| Formula | Space group | Case | Functional | Calculated energy band gap [eV] |
|---|---|---|---|---|
| AlBNP | No. 160 | +3% shear strain between [1-100] and [0001] | vdW-DF2 | 1.3 |